{"formula": "ZnInPTe", "sg": "R3m", "xc": "optPBE-vdW", "remark": "doubtful: the gap is so narrow that the bands may be inverted", "electron band mass [m₀]": 0.03}
{"formula": "magnesium cadmium titanium nitride Mg₃CdTi₄N₈", "sg": "P1", "xc": "r2SCAN", "electron band mass [m₀]": 1.23}
{"formula": "MgZn3O4", "sg": "Pmc21", "case": "+1.5% shear strain between [010] and [001]", "xc": "r2SCAN", "electron band mass [m₀]": 0.25}
{"formula": "gallium sulfide Ga₂S₃", "sg": "Cm", "xc": "r2SCAN", "electron band mass [m₀]": 0.35}
{"formula": "GeSb₄STe₆", "sg": "P3̄m1", "xc": "optB88-vdW", "remark": "doubtful: the gap is so narrow that the bands may be inverted", "electron band mass [m₀]": 0.11}
{"formula": "magnesium mercury tin oxide MgHgSn₂O₆", "sg": "R3", "xc": "MS1", "electron band mass [m₀]": 0.22}
{"formula": "KPbF3", "sg": "Pm-3m", "xc": "PBEsol+D3", "electron band mass [m₀]": 0.74}
{"formula": "C14H14N4O4", "sg": "P-1", "case": "+4.5% biaxial strain in the (100) plane, other dimensions held", "xc": "rVV10", "remark": "doubtful", "electron band mass [m₀]": 5.54}